Simulation summary

Within Tersoff (force field), CSi7 (Cm) (biaxially strained by +1.5% in the (001) plane, cell otherwise fixed) is found to have an E_strained − E_unstrained of 5.949 meV per atom and a mean in-plane stress σ_∥ (positive = tensile) of 3.614 GPa.